Calculated properties

According to ωB97M-V//ωB97X-D3(BJ), the gas-phase ion-pair formation e⁻ + Sn(vinyl)3 → Sn(vinyl)2⁺ + C2H3⁻ + e⁻ (remark: not checked against measurements) has a thermochemical threshold energy at 0 K of 8.88 eV.